Calculated properties

Mn2FeGe [P4/mmm, tetragonal] was studied in r2SCAN, by a search for non-collinear orders, where its net magnetic moment (non-collinear calculation) equals 4.77 μB per formula unit. Within r2SCAN+U, by a search for non-collinear orders, Fe3AsO6 [R3, rhombohedral] is found to have a net magnetic moment (non-collinear calculation) of 0.00 μB per formula unit. LiMgMn2Ge2 [P4mm, tetragonal] was studied in r2SCAN, by a search for non-collinear orders, where its net magnetic moment (non-collinear calculation) equals 3.66 μB per formula unit. Within r2SCAN+U, by a search for non-collinear orders, Ca2Cu3Mn3Tc8O24 [Pm-3, cubic] is found to have a net magnetic moment (non-collinear calculation) of 8.48 μB per formula unit. Fe4Ge3O12 [P1] was studied in r2SCAN+U, by a search for non-collinear orders, where its net magnetic moment (non-collinear calculation) equals 0.00 μB per formula unit. Na2Mn3SiO6 [P-31m] was studied in r2SCAN+U, by a search for non-collinear orders, where its net magnetic moment (non-collinear calculation) equals 0.00 μB per formula unit. Within r2SCAN+U, by a search for non-collinear orders, AgFeF5 [C2/c, monoclinic] is found to have a net magnetic moment (non-collinear calculation) of 0.00 μB per formula unit. MnFe3Rh4O12 [P-6m2, hexagonal] was studied in r2SCAN+U, by a search for non-collinear orders, where its net magnetic moment (non-collinear calculation) equals 0.00 μB per formula unit. Within r2SCAN+U, by a search for non-collinear orders, Cu15Fe3Sc16Ti2O37N2 [P-62m, hexagonal] is found to have a net magnetic moment (non-collinear calculation) of 0.00 μB per formula unit. MgMoO3 [Cmcm, orthorhombic] was studied in r2SCAN+U, by a search for non-collinear orders, where its net magnetic moment (non-collinear calculation) equals 0.00 μB per formula unit. BaFe3AsO7 [R-3m, rhombohedral] was studied in r2SCAN+U, by a search for non-collinear orders, where its net magnetic moment (non-collinear calculation) equals 0.00 μB per formula unit. Within r2SCAN+rVV10, by a search for non-collinear orders, Mg9FeO10(OH)2 [P3m1] is found to have a net magnetic moment (non-collinear calculation) of 0.00 μB per formula unit.